DFT results

r2SCAN+U run on Cs23Ba3GdNi4F48 (space group P1) finished: ρ_calc = 4.41 g/cc, formation energy ΔEcp relative to the most competing phases = 39 meV/atom
r2SCAN+rVV10 run on Bi₂CoTe₅ (bismuth cobalt telluride) (space group I4/mmm) finished: ρ_calc = 7.64 g/cc, formation energy ΔEcp relative to the most competing phases = 245 meV/atom, cohesive energy per atom = 2.82 eV/atom, total DOS at the Fermi energy = 0.52 per eV per atom
r2SCAN+rVV10 run on AsSe2 (space group P-1) finished: ρ_calc = 4.92 g/cc, formation energy ΔEcp relative to the most competing phases = 31 meV/atom, cohesive energy per atom = 2.90 eV/atom
r²SCAN run on Cd₂Ti₄N₃ (cadmium titanium nitride) (space group R3̄m) finished: ρ_calc = 6.66 g/cc, cohesive energy per atom = 5.29 eV/atom, total DOS at the Fermi energy = 0.437 per eV per atom
r2SCAN+U run on BaCuFeF₆ (barium copper iron fluoride) (space group P2₁/c) finished: ρ_calc = 4.75 g/cc, formation energy ΔEcp relative to the most competing phases = 73 meV/atom
r²SCAN run on MoRh2Cu (space group P4/mmm) finished: ρ_calc = 11.12 g/cc, cohesive energy per atom = 5.11 eV/atom, total DOS at the Fermi energy = 0.792 per eV per atom
PBEsol run on Ni5Pd2Cu (space group P4/mmm) finished: ρ_calc = 10.16 g/cc, formation energy ΔEcp relative to the most competing phases = 49 meV/atom, total DOS at the Fermi energy = 1.53 per eV per atom
r2SCAN+rVV10 run on Mo5P3 (space group Amm2) finished: ρ_calc = 8.09 g/cc, formation energy ΔEcp relative to the most competing phases = 93 meV/atom, cohesive energy per atom = 5.54 eV/atom, total DOS at the Fermi energy = 0.58 per eV per atom
r²SCAN run on Sc₃NbN₄ (scandium niobium nitride) (space group P3̄m1) finished: ρ_calc = 5.34 g/cc, formation energy ΔEcp relative to the most competing phases = 1 meV/atom, cohesive energy per atom = 6.73 eV/atom, total DOS at the Fermi energy = 0.07 per eV per atom
r2SCAN+rVV10 run on BiIn₃Te₆ (bismuth indium telluride) (space group P2₁/m) finished: ρ_calc = 5.95 g/cc, formation energy ΔEcp relative to the most competing phases = 28 meV/atom, cohesive energy per atom = 2.90 eV/atom
r2SCAN+rVV10 run on PdIn2SiSe6 (space group P-1) finished: ρ_calc = 5.17 g/cc, formation energy ΔEcp relative to the most competing phases = 23 meV/atom, cohesive energy per atom = 3.62 eV/atom
r2SCAN+U run on In₈FeMn₃Cu₄O₂₀ (space group Pm) finished: ρ_calc = 6.23 g/cc, formation energy ΔEcp relative to the most competing phases = 53 meV/atom